First-principles data

Q: What does r2SCAN+rVV10 give for an inhibitor layer of ethanol (bound by EtOH + OH* → C2H5O* + H2O) on a-TiO2 (4.1 OH/nm²) (supercell area 1.46 nm², surface density 0.7 molecules per nm²) (remark: one patch of a glass that a learned potential made; sensitive to the site)?
A: The average O-Ti bond length to the surface is 1.78 Å, the mean Bader charge of the largest adsorbed fragment of a molecule is -0.47 e and the change in the surface-normal dipole moment per cell compared with the uninhibited surface, positive if its positive end is on the vacuum side is 0.09 e Å.

Task: estimate the r2SCAN+rVV10 result for an inhibitor layer of butanoic acid (bound by nPrCOOH → C4H7O2* + ½ H2) on bare TiN(100) surface (supercell area 1.78 nm², surface density 0.6 molecules per nm²) (remark: its electronic state is in doubt).
Answer: average O-Ti bond length to the surface 2.09 Å, mean Bader charge of the largest adsorbed fragment of a molecule -0.76 e and change in the surface-normal dipole moment per cell compared with the uninhibited surface, positive if its positive end is on the vacuum side -0.02 e Å